1. SnS monolayer (SnS structure type), at -2% biaxial strain, uniform polarization reversal at fixed lattice, s is the path length over all atoms: r2SCAN+rVV10 (remark: not checked against measurements) polar displacement of the metals along the armchair axis at s = 0.12 Å 0.30 Å, polar displacement of the metals along the armchair axis at s = 0.26 Å 0.19 Å, polar displacement of the metals along the armchair axis at s = 0.38 Å 0.10 Å, polar displacement of the metals along the armchair axis at s = 0.47 Å 0.05 Å, polar displacement of the metals along the armchair axis at s = 0.6 Å 0.00 Å